Simulation summary

| Formula | Symmetry | Case | Theory | Remark | Result |
|---|---|---|---|---|---|
| Ba2Sr2Bi2S | I4/mmm | - | r²SCAN | - | formation enthalpy -1.52 eV atom⁻¹ |
| MoReS2Te2 | Imm2 | (110) surface, 10.0 Å film | PET-OMat-S (machine-learned potential) | - | γ_surf 0.55 J m-2 |
| AlB3P2As2 (11-20) surface | P3m1 | t_film = 8.4 Å | PBEsol | - | γ_surf 0.68 J m-2 |
| La3CoSn | Pm-3m | Ir substituting for Co, 1 out of 8 | MACE-MPA-0 (machine-learned potential) | - | substitution energy -0.75 eV |
| Mg2LaZn2 | I4/mmm | - | HSE06 | doubtful: it includes the strain energy of another functional's geometry | formation enthalpy -0.25 eV atom⁻¹ |
| VO2 | C2/m | - | LDA | - | net magnetic moment μ 0.33 μB per atom |
| ZrS | P4/nmm | - | HSE06 | - | DOS within ~0.2 eV of E_F 0.557 states/eV per atom; average Fermi velocity 5.734 10⁵ m/s |
| PtSnNb2S8 | Pm | - | rVV10 | - | DOS within ~0.4 eV of E_F 0.357 states/eV per atom; VRH shear modulus G 26.21 GPa; modulus of elasticity (Hill average) 65.47 GPa; ν (Hill average) 0.249 |
| SrYIr4 | F-43m | - | PBEsol | - | DOS within ~0.4 eV of E_F 0.783 states/eV per atom |
| Au4InSb3 | Cmmm | - | r²SCAN | - | DOS within ~0.4 eV of E_F 0.406 states/eV per atom |
| Zr3GeN2 | P63/mmc | Mo substituting for Zr (3-fold site), 1 out of 18 | PET-OMat-S (machine-learned potential) | - | substitution energy 1.98 eV |
| TiNbMnRu | P4mm | (110) surface, 19.3 Å film | HSE06 | - | calculated E_gap 0.00 eV |
| BaAu2InSn | - | (100) surface slab, thickness t ≈ 9 Å | r²SCAN | doubtful | DOS within ~0.2 eV of E_F 0.442 states/eV per atom |
| MnSi2 (001) surface | I4/mmm | t_film = 3.7 Å | LDA (VWN) | - | net magnetic moment μ 0.85 μB per atom |
| MgCd2ZnTe2S2 | Cmm2 | - | r²SCAN | - | mixing energy relative to MgCd2ZnTe4 and MgCd2ZnS4 in the P-42m structure 48.11 meV per atom |
| TcBr3 | Pmmn | neutral Tc vacancy, 32-atom cell | r2SCAN+rVV10 | - | DOS within ~0.4 eV of E_F 0.947 states/eV per atom |